## InAl2 (P-3m1)
PBE results
lowest Γ-point phonon frequency excluding acoustic modes (imaginary reported as negative): 36.08 cm⁻¹

## hexagonal SiO₂ (No. 180), -3% biaxial strain in the (10-10) plane
PBEsol results
lowest Γ-point phonon frequency excluding acoustic modes (imaginary reported as negative): -119.2 cm⁻¹